{"formula": "BaAgBi", "sg": "#194", "xc": "HSEsol", "calculated widest band gap in the vicinity of the Fermi level [eV]": 0.284, "calculated ε(lowest unoccupied) − ε(highest occupied) [eV]": 0.284}
{"formula": "Pt", "sg": "Fm-3m", "xc": "r2SCAN", "average DOS within approximately ±0.4 eV of the Fermi level [states/eV per atom]": 1.429}
{"formula": "MnCo₄Ni₃", "sg": "#115", "xc": "SevenNet-l3i5 (machine-learned potential)", "E_form [eV atom⁻¹]": 0.03}
{"formula": "ZrTa₃Si₂Ge₂", "sg": "#69", "xc": "r2SCAN", "remark": "doubtful: it includes the strain energy of another functional's geometry", "excess enthalpy over a mechanical mixture of Pmmm Zr₂SiGe and Pmmm Ta₂SiGe [meV per atom]": 12.80}